r2SCAN+rVV10 run on Tm2FeAl3 in P63/mmc finished: work of adhesion to Al(001) (r2SCAN+rVV10) = 2.33 J m⁻², excess energy per unit area of the interface with aluminum (001) at the r²SCAN+rVV10 level = 0.51 J m⁻², r2SCAN+rVV10 wetting ratio with Al(001) = 0.951